Simulation summary

MnCuO3 (P-1) | r2SCAN+U | phonon band centre: 389 cm-1 | Debye temp. (from avg. phonon frequency): 746 K | widest gap in the phonon density of states: 31 cm-1 | zero-point energy (ZPE): 72.4 meV atom⁻¹ | cv at 298 K: 0.552 J/g·K
Ti6Ba2O13 (C2/m) | r2SCAN+U | first moment of the normalized barium partial phonon density of states: 93 cm-1 | first moment of the normalized titanium partial phonon density of states: 307 cm-1 | first moment of the normalized oxygen partial phonon density of states: 414 cm-1
BaMg2P2O8 (R-3) | r²SCAN | first moment of the normalized barium partial phonon density of states: 85 cm-1 | first moment of the normalized magnesium partial phonon density of states: 341 cm-1 | first moment of the normalized phosphorus partial phonon density of states: 647 cm-1 | first moment of the normalized oxygen partial phonon density of states: 517 cm-1
CsB3H8 (Cmcm) | r²SCAN | first moment of the normalized cesium partial phonon density of states: 50 cm-1 | first moment of the normalized boron partial phonon density of states: 594 cm-1 | first moment of the normalized hydrogen partial phonon density of states: 1336 cm-1
Co21Mo2B6 (Fm-3m) | r²SCAN | first moment of the normalized molybdenum partial phonon density of states: 181 cm-1 | first moment of the normalized cobalt partial phonon density of states: 231 cm-1 | first moment of the normalized boron partial phonon density of states: 530 cm-1
Ba2BiCmO6 (P21/c) | r²SCAN | first moment of the normalized barium partial phonon density of states: 92 cm-1 | first moment of the normalized bismuth partial phonon density of states: 163 cm-1 | Cm-projected mean phonon frequency: 113 cm-1 | first moment of the normalized oxygen partial phonon density of states: 328 cm-1
Co2GeO3 (P-1) | r2SCAN+U | first moment of the normalized cobalt partial phonon density of states: 191 cm-1 | first moment of the normalized germanium partial phonon density of states: 210 cm-1 | first moment of the normalized oxygen partial phonon density of states: 413 cm-1
ZnLa2BaS5 (I4/mcm) | r²SCAN | first moment of the normalized barium partial phonon density of states: 71 cm-1 | first moment of the normalized lanthanum partial phonon density of states: 108 cm-1 | first moment of the normalized zinc partial phonon density of states: 158 cm-1 | first moment of the normalized sulfur partial phonon density of states: 207 cm-1